Calculated properties

According to r2SCAN (VASP), interstitial nitrogen at an intrinsic stacking fault on the (111) plane of ruthenium (space group Fm3̄m) has a Bader charge of N (on the lowest site in the fault) of -1.0 e, a shortest N-Ru distance (on the lowest site in the fault) of 1.955 Å, a Bader charge of N (far from the fault) of -1.0 e, a shortest N-Ru distance (far from the fault) of 2.022 Å and a relaxation volume (far from the fault) of 7.4 Å³. According to r2SCAN on r2SCAN+rVV10 geometries, an N atom (in C2H8NSi; bonded to H, C and Si; accepting an H bond from O, donating an H bond to O) of the adsorbed product of the step O-SiH2(NEt2)* → O-SiH2(NHEt)* + CH2=CH2 (earlier: SiH2(NEt2)2 binds at O-H and loses NEt2 as HNEt2) on α-cristobalite SiO2(101) with 4.9 single silanols per nm² (coverage 0.61 per nm²) (remark: the product may have lower forms) has a Bader charge of N (ground state) of -1.57 e, a Bader charge of N (with the core hole, counting its charge) of -1.35 e and an adsorbate's gain of Bader electrons with the core hole (which overstates the charge transfer) of 0.14. According to r2SCAN meta-GGA, Mg on Si's site next to O on N's site in beta-Si3N4 (space group P63/m) (charge -1, on the N site with 3 Si at 1.73 Å, atom: N with 2 Si at 1.65 Å and 1 Mg at 1.93 Å, 1.9 Å from the defect) has a Bader charge of N (ground state) of -2.29 e and a change in the Bader charge of N (from the perfect crystal) of 0.02 e. At the r2SCAN meta-GGA level, the N self-interstitial neighboring a H interstitial (Nᵢ–Hᵢ) in α-gallium nitride (charge 0, atom: N with 1 H at 1.03 Å, 1 N at 1.44 Å and 2 Ga at 1.91 Å, part of the defect) shows a Bader charge of N (ground state) of -1.01 e and a change in the Bader charge of N (from the perfect crystal) of 0.60 e. At the r2SCAN on r2SCAN+rVV10 geometries level, an N atom (bonded to 2 H and C, and to Si of the surface) of intact adsorbed tBuNH2 on adsorbate-free Si(100) with buckled Si-Si dimers in a p(2×2) arrangement (coverage 0.85 per nm²) shows a Bader charge of N (ground state) of -1.35 e, a Bader charge of N (with the core hole, counting its charge) of -1.40 e and an adsorbate's gain of Bader electrons with the core hole (which overstates the charge transfer) of 0.25. According to r2SCAN meta-GGA, the N self-interstitial neighboring the N self-interstitial (Nᵢ–Nᵢ) in wurtzite aluminum nitride (charge -2, atom: N with 1 N at 1.52 Å and 4 Al at 1.77 to 2.11 Å, part of the defect) has a Bader charge of N (ground state) of -1.59 e and a change in the Bader charge of N (from the perfect crystal) of 0.81 e.